Computed values

ScIn2S4 (Cmmm) by r²SCAN+rVV10 => theoretical density 4.31 g/cm³, formation energy with respect to competing phases 69 meV per atom, atomization energy per atom 4.32 eV per atom, density of states at the Fermi level 0.13 per eV per atom
Zr2Ti2Mo (R-3m, #166) by r2SCAN => formation energy per atom 0.0 eV per atom
CsZnInAs2 (Pnma), wavelength: 850, thickness: 1500, diameter: 30, bias: 3, gap: HSE06, bands: hse06 by a photodiode's simulation (drift-diffusion, with HSE06's gap and carriers and r²SCAN's spectrum) => photodiode 3 dB bandwidth 26.12 GHz, QE at 850 nm 100 %, bandwidth-efficiency product 26.02 GHz, J_sat 3344.4 A/cm²
V4SiC2 (Cmcm, #63) by r2SCAN => bulk modulus B0 242 GPa
BaCa2WO6 (R3, #146) by r²SCAN+U => formation energy per atom -3.0 eV per atom
Ba2Ir2Ge (Immm) by r2SCAN => bulk modulus B0 64 GPa
HfTi3Ir4GeSb3 (P-4m2) by r2SCAN => 300 K resistivity of 8-nm-wide square nanowires calculated with the r²SCAN functional 206.9 micro-ohm cm
Nb6V4O11 (P-3m1, #164) by r²SCAN+U => bulk modulus B0 209 GPa
Ca2CoVO6 (P21/c, #14) by r²SCAN+U => theoretical density 4.64 g/cm³, formation energy with respect to competing phases 90 meV per atom
MnBe (Pm-3m, #221) by PBEsol => calculated energy gap 0.0 eV
CuAu2TaTe4 (P-42c, #112) by Boltzmann equation in r²SCAN => relative coherence contribution to the lattice thermal conductivity at 300 K (BTE, r2SCAN) 2.43 %, lattice thermal conductivity anisotropy ratio κ_max/κ_min at 300 K (BTE, r2SCAN) 1.07, lowest directional κL at 300 K (r2SCAN, phonon BTE) 1.83 W/(m·K), mean fractional phonon linewidth at T = 300 K from r²SCAN Boltzmann transport calculations 2.67 %, average κL at 300 K (BTE, r2SCAN) 1.92 W/(m·K)
Mg4In (I4/m, #87) by r2SCAN => theoretical density 3.13 g/cm³, formation energy with respect to competing phases 18 meV per atom, atomization energy per atom 1.92 eV per atom, density of states at the Fermi level 0.38 per eV per atom